Q: What does HSE06-D3(BJ)//r2SCAN+rVV10 give for the reaction AsH3(g) + H* → AsH2* + H2(g) (exchange with a surface group; the molecule's H atom bonds to the surface group's H atom, and the rest of the molecule stays on the surface) at a surface P atom on H-covered In0.5Ga0.5P(001)-2×2 (one H on each dimer, 1.28 nm² cell) (remark: not checked against measurements; one random arrangement of the alloy)?
A: The activation energy from the adsorbed state is 1.48 eV, the ETS − E(separated reactants) is 1.01 eV, the reverse barrier from the adsorbed products is 0.74 eV and the overall energy barrier including desorption (largest rise from any state to a later one) is 1.48 eV.

Task: estimate the rev-vdW-DF2//r2SCAN+rVV10 result for the reaction Br* + H* → HBr(g) (recombinative desorption) at facing atoms of two dimer rows (Si-Br and Si-H) on otherwise clean Si(001)-2×1 (2.36 nm² cell) (remark: r2SCAN+rVV10 missed its lab check on barriers; a spin crossing wasn't calculated; a state with two lone dangling bonds may have a lower, spin-polarized form; no saddle was found).
Answer: ΔE‡ 2.35 eV